the gas-phase reaction Al2I6 → 2 AlI3 by RPBE//PBE0-D3(BJ) (remark: not checked against measurements) → ΔH_diss at 298 K 53.1 kJ mol⁻¹
gas-phase reaction [BMe2(SH)]2 → 2 BMe2(SH) by ωB97M(2)//PBE0-D3(BJ) (remark: not checked against measurements) → dissociation enthalpy ΔH at 298 K 18.0 kJ mol⁻¹